{"formula": "barium zirconium oxide (10-10) surface", "sg": "R-3c, #167", "case": "3.4 Å thick film", "xc": "PBEsol", "EA [eV]": 1.85}
{"formula": "Ba4SnGeP4", "sg": "P21", "xc": "PET-MAD-S 1.6 (machine-learned potential)", "speed of sound (shear waves, polycrystal) [km/s]": 2.130, "Debye temperature from elastic constants [K]": 224.6}